Computed values

We ran r²SCAN+rVV10, harmonic on Zn2SiO4-III (Pnma) and found that its r2SCAN+vdW lowest vibrational wavenumber among modes doubling the primitive unit cell (negative values denote imaginary modes) is 38.9 cm-1, its highest q = 0 phonon frequency from the analytic part of the r2SCAN dynamical matrix is 1030 cm-1, its softest optical mode frequency at the Γ point (r2SCAN, negative for an unstable mode) is 67 cm-1, its mean phonon wavenumber at the r²SCAN level is 428 cm-1, its phonon zero-point energy computed with the r2SCAN functional is 79.5 meV/atom and its upper-to-lower edge frequency ratio of the lowest phonon band gap from dispersion-corrected r2SCAN (1 if no gap) is 1.22.